First-principles data

[HSE06-D3(BJ)//r²SCAN+rVV10] H-terminated Si(110) (one H per surface Si atom), etch step Br2(g) → Br (held as an anion, near the surface but with no covalent bond to it) + Br (on the site's own Si and its neighbour Si), with the surface's Si-Si (the named bond) parted (the first reaction of Br2 near the Si-Si chain bond of (*Si)(*SiH)SiBr2; once the site has reacted with 1 HBr), simulation cell of 1.25 nm² (remark: its k-points omit Γ, so the gap may be too wide): calculated gap of the thin slab with its surface states (before the step) = 2.43 eV, highest occupied level of the slab (before the step, relative to vacuum) = -5.82 eV, lowest unoccupied level of the slab (before the step, relative to vacuum) = -3.39 eV, calculated gap of the thin slab with its surface states (at the transition state) = 1.59 eV, calculated gap of the thin slab with its surface states (with the products adsorbed) = 1.97 eV